First-principles data

Task: estimate the PET-OMAD-S+D3(BJ) (machine-learned potential) result for trigonal BaTeWO6 (P3).
Answer: shear modulus (Hill average) 26.49 GPa, Young's modulus (Hill average) 68.16 GPa, elastic constant C11 134.2 GPa, elastic constant C12 82.57 GPa, elastic constant C13 27.31 GPa and elastic constant C33 44.14 GPa

Task: estimate the MACE-MPA-0 (machine-learned potential) result for cubic Cu3HfS4 (P-43m).
Answer: shear modulus (Hill average) 21.11 GPa, Young's modulus (Hill average) 51.76 GPa, elastic constant C11 68.33 GPa, elastic constant C12 13.06 GPa, elastic constant C44 17.61 GPa and Poisson's ratio (Hill average) 0.226

Task: estimate the MACE-MPA-0 (machine-learned potential) result for rhombohedral Sn2Si7C (R3m).
Answer: shear modulus (Hill average) 31.84 GPa, Young's modulus (Hill average) 83.02 GPa, elastic constant C11 122.2 GPa, elastic constant C12 48.72 GPa, elastic constant C13 40.75 GPa and elastic constant C33 129.9 GPa

Task: estimate the PET-MAD-S 1.6 (machine-learned potential) result for In4NAs2Bi (P3m1).
Answer: shear modulus (Hill average) 18.48 GPa, Young's modulus (Hill average) 49.92 GPa, elastic constant C11 76.29 GPa, elastic constant C12 45.88 GPa, elastic constant C13 38.83 GPa and elastic constant C33 104.5 GPa

Task: estimate the PET-OMat-S (machine-learned potential) result for Hf2ZrVN4 (P4mm) (remark: not the ground state).
Answer: shear modulus (Hill average) 129.3 GPa, Young's modulus (Hill average) 329.2 GPa, elastic constant C11 417.2 GPa, elastic constant C12 210.5 GPa, elastic constant C13 104.2 GPa and elastic constant C33 500.1 GPa

Q: What does PET-OMat-S (machine-learned potential) give for cubic CdScLaLi (F-43m)?
A: The shear modulus (Hill average) is 13.89 GPa, the Young's modulus (Hill average) is 37.40 GPa, the elastic constant C11 is 49.03 GPa, the elastic constant C12 is 36.40 GPa, the elastic constant C44 is 23.35 GPa and the Poisson's ratio (Hill average) is 0.346.

Task: estimate the DFT (PBEsol) result for monoclinic RbCsHOBr (Cm).
Answer: shear modulus (Hill average) 5.93 GPa, Young's modulus (Hill average) 15.63 GPa, Poisson's ratio (Hill average) 0.319, longitudinal speed of sound in a polycrystal 2.441 km/s, transverse speed of sound in a polycrystal 1.259 km/s and elastic Debye temperature 138.2 K

Task: estimate the SevenNet-l3i5 (machine-learned potential) result for rhombohedral Sc2Zn2MgO6 (R3m).
Answer: shear modulus (Hill average) 52.25 GPa, Young's modulus (Hill average) 139.2 GPa, elastic constant C11 223.7 GPa, elastic constant C12 130.8 GPa, elastic constant C13 79.58 GPa and elastic constant C33 221.0 GPa

Q: What does MACE-MPA-0 (machine-learned potential) give for cubic SnBi12O20 (I23)?
A: The shear modulus (Hill average) is 26.60 GPa, the Young's modulus (Hill average) is 66.36 GPa, the elastic constant C11 is 92.47 GPa, the elastic constant C12 is 19.42 GPa, the elastic constant C44 is 21.47 GPa and the Poisson's ratio (Hill average) is 0.247.

Task: estimate the MACE-MPA-0 (machine-learned potential) result for rhombohedral GaCdAsS (R3m).
Answer: shear modulus (Hill average) 20.99 GPa, Young's modulus (Hill average) 55.84 GPa, elastic constant C11 89.44 GPa, elastic constant C12 40.74 GPa, elastic constant C13 32.37 GPa and elastic constant C33 102.9 GPa

Q: What does PET-OMAD-S (machine-learned potential) give for Mg2Zn2Se3Te (Pm)?
A: The shear modulus (Hill average) is 17.28 GPa, the Young's modulus (Hill average) is 46.37 GPa, the Poisson's ratio (Hill average) is 0.342, the longitudinal speed of sound in a polycrystal is 4.045 km/s, the transverse speed of sound in a polycrystal is 1.984 km/s and the elastic Debye temperature is 224.8 K.

Q: What does PBEsol+D3(BJ) give for trigonal ordered Ga0.25Al0.75As0.25Sb0.75 (P3m1)?
A: The shear modulus (Hill average) is 28.53 GPa, the Young's modulus (Hill average) is 73.85 GPa, the elastic constant C11 is 99.67 GPa, the elastic constant C12 is 43.63 GPa, the elastic constant C13 is 31.75 GPa and the elastic constant C33 is 125.5 GPa.

Q: What does SevenNet-l3i5+D3(BJ) (machine-learned potential) give for tetragonal HgSr2O3 (I4/mmm)?
A: The shear modulus (Hill average) is 46.83 GPa, the Young's modulus (Hill average) is 119.5 GPa, the elastic constant C11 is 140.2 GPa, the elastic constant C12 is 60.67 GPa, the elastic constant C13 is 53.97 GPa and the elastic constant C33 is 186.9 GPa.

Task: estimate the PET-OMAD-S (machine-learned potential) result for HfSSe (Pnma).
Answer: shear modulus (Hill average) 38.80 GPa, Young's modulus (Hill average) 100.4 GPa, Poisson's ratio (Hill average) 0.293, longitudinal speed of sound in a polycrystal 4.120 km/s, transverse speed of sound in a polycrystal 2.228 km/s and elastic Debye temperature 270.5 K

Task: estimate the PET-MAD-S 1.6 (machine-learned potential) result for monoclinic MgBa2B2S6 (C2/m).
Answer: shear modulus (Hill average) 19.69 GPa, Young's modulus (Hill average) 51.34 GPa, Poisson's ratio (Hill average) 0.303, longitudinal speed of sound in a polycrystal 4.514 km/s, transverse speed of sound in a polycrystal 2.397 km/s and elastic Debye temperature 282.1 K

Task: estimate the PET-MAD-S 1.6 (machine-learned potential) result for orthorhombic Al4CuPtZr2 (Amm2).
Answer: shear modulus (Hill average) 70.16 GPa, Young's modulus (Hill average) 177.5 GPa, Poisson's ratio (Hill average) 0.265, longitudinal speed of sound in a polycrystal 5.667 km/s, transverse speed of sound in a polycrystal 3.204 km/s and elastic Debye temperature 415.3 K

Task: estimate the PET-OMat-S (machine-learned potential) result for orthorhombic Nb2Hf2CN2 (Imm2).
Answer: shear modulus (Hill average) 128.3 GPa, Young's modulus (Hill average) 324.1 GPa, Poisson's ratio (Hill average) 0.263, longitudinal speed of sound in a polycrystal 6.130 km/s, transverse speed of sound in a polycrystal 3.475 km/s and elastic Debye temperature 489.1 K

Q: What does PET-MAD-S 1.6 (machine-learned potential) give for tetragonal AuCs3I2 (I4/mmm)?
A: The shear modulus (Hill average) is 4.96 GPa, the Young's modulus (Hill average) is 12.65 GPa, the elastic constant C11 is 15.94 GPa, the elastic constant C12 is 10.13 GPa, the elastic constant C13 is 1.71 GPa and the elastic constant C33 is 24.77 GPa.

Q: What does SevenNet-l3i5 (machine-learned potential) give for rhombohedral AuRb2Cl (R-3m)?
A: The shear modulus (Hill average) is 5.22 GPa, the Young's modulus (Hill average) is 13.81 GPa, the elastic constant C11 is 19.18 GPa, the elastic constant C12 is 8.08 GPa, the elastic constant C13 is 10.95 GPa and the elastic constant C33 is 18.58 GPa.

Task: estimate the hybrid DFT (HSE06) result for cubic GaCu4Sc (F-43m).
Answer: shear modulus (Hill average) 60.69 GPa, Young's modulus (Hill average) 155.1 GPa, elastic constant C11 180.7 GPa, elastic constant C12 84.28 GPa, elastic constant C44 70.78 GPa and Poisson's ratio (Hill average) 0.278

Q: What does PET-MAD-S 1.6 (machine-learned potential) give for monoclinic ordered LiInSe1.5Te0.5 (C2)?
A: The shear modulus (Hill average) is 14.47 GPa, the Young's modulus (Hill average) is 37.59 GPa, the Poisson's ratio (Hill average) is 0.299, the longitudinal speed of sound in a polycrystal is 3.338 km/s, the transverse speed of sound in a polycrystal is 1.788 km/s and the elastic Debye temperature is 196.0 K.

Task: estimate the PET-MAD-S 1.6 (machine-learned potential) result for hexagonal SnV3C2 (P63/mmc).
Answer: shear modulus (Hill average) 107.9 GPa, Young's modulus (Hill average) 268.3 GPa, elastic constant C11 344.8 GPa, elastic constant C12 113.7 GPa, elastic constant C13 90.37 GPa and elastic constant C33 298.2 GPa

Q: What does DFT (PBEsol) give for AgGaSe2 (P42/m)?
A: The shear modulus (Hill average) is 3.30 GPa, the Young's modulus (Hill average) is 8.70 GPa, the elastic constant C11 is 12.80 GPa, the elastic constant C12 is 1.60 GPa and the elastic constant C13 is 3.26 GPa.

Q: What does DFT (PBEsol) give for trigonal ordered Ga1.75Al0.25NP (P3m1)?
A: The shear modulus (Hill average) is 58.86 GPa, the Young's modulus (Hill average) is 150.7 GPa, the elastic constant C11 is 187.5 GPa, the elastic constant C12 is 73.53 GPa, the elastic constant C13 is 67.79 GPa and the elastic constant C33 is 236.5 GPa.

Task: estimate the PET-OMat-S (machine-learned potential) result for hexagonal Ga3Cu2La (P6/mmm).
Answer: shear modulus (Hill average) 49.48 GPa, Young's modulus (Hill average) 123.7 GPa, elastic constant C11 134.0 GPa, elastic constant C12 45.84 GPa, elastic constant C13 54.62 GPa and elastic constant C33 170.3 GPa

Q: What does MACE-MPA-0 (machine-learned potential) give for cubic PbMg6O8 (Fm-3m)?
A: The shear modulus (Hill average) is 75.68 GPa, the Young's modulus (Hill average) is 187.5 GPa, the elastic constant C11 is 186.8 GPa, the elastic constant C12 is 86.20 GPa, the elastic constant C44 is 99.49 GPa and the Poisson's ratio (Hill average) is 0.239.

Task: estimate the EAM (force field) result for tetragonal Mo3Ta5 (P4/mmm).
Answer: shear modulus (Hill average) 80.99 GPa, Young's modulus (Hill average) 215.2 GPa, elastic constant C11 289.5 GPa, elastic constant C12 168.8 GPa, elastic constant C13 166.2 GPa and elastic constant C33 304.8 GPa

Q: What does MACE-MPA-0 (machine-learned potential) give for tetragonal Zn3InAu2 (P-4m2)?
A: The shear modulus (Hill average) is 4.19 GPa, the Young's modulus (Hill average) is 12.30 GPa, the elastic constant C11 is 76.74 GPa, the elastic constant C12 is 52.12 GPa, the elastic constant C13 is 61.01 GPa and the elastic constant C33 is 68.03 GPa.

Task: estimate the PET-OMAD-S (machine-learned potential) result for TiVInC (P-6m2).
Answer: shear modulus (Hill average) 88.16 GPa, Young's modulus (Hill average) 217.6 GPa, elastic constant C11 252.1 GPa, elastic constant C12 69.49 GPa, elastic constant C13 84.55 GPa and elastic constant C33 245.1 GPa

Task: estimate the PET-OMAD-S (machine-learned potential) result for cubic AuPtScMg (F-43m).
Answer: shear modulus (Hill average) 36.59 GPa, Young's modulus (Hill average) 99.32 GPa, elastic constant C11 140.4 GPa, elastic constant C12 104.0 GPa, elastic constant C44 58.16 GPa and Poisson's ratio (Hill average) 0.357

Task: estimate the PET-OMat-S (machine-learned potential) result for rhombohedral Cu3VY2 (R-3m).
Answer: shear modulus (Hill average) 23.05 GPa, Young's modulus (Hill average) 62.84 GPa, elastic constant C11 107.6 GPa, elastic constant C12 59.29 GPa, elastic constant C13 58.57 GPa and elastic constant C33 121.4 GPa

Task: estimate the PET-MAD-S 1.6 (machine-learned potential) result for orthorhombic ZnAgRbSe2 (Cmme).
Answer: shear modulus (Hill average) 5.92 GPa, Young's modulus (Hill average) 16.20 GPa, Poisson's ratio (Hill average) 0.369, longitudinal speed of sound in a polycrystal 2.402 km/s, transverse speed of sound in a polycrystal 1.095 km/s and elastic Debye temperature 121.0 K